First-principles data

CdZn₄Se₄Te (space group Imm2); HSE06 hybrid DFT; theoretical min. direct gap 1.619 eV